We ran HSE06 on r²SCAN geometries on an O atom (neighbours Ga at 1.82 Å (which has 3 O), Ga at 1.89 Å (4 O), Zn at 2.18 Å (4 O); 2.22 Å from the defect) at an O vacancy holding one H (charge 0; as H on metal; the missing O was bonded to 1 In, 1 Ga and 1 Zn; nearest metals Zn at 1.7 Å, In at 2.0 Å, Ga at 2.4 Å, Ga at 3.4 Å and Ga at 3.6 Å) in amorphous InGaZnO4 (cooled at 3 K/ps) (remark: not checked against measurements; a learned potential made the glass; this form is never the stable one in HSE06) and found that its isotropic ¹⁷O hyperfine coupling is -31.9 MHz, its principal ¹⁷O hyperfine value (smallest in size) is -16.0 MHz, its principal ¹⁷O hyperfine value (middle in size) is -16.7 MHz and its principal ¹⁷O hyperfine value (largest in size) is -63.0 MHz.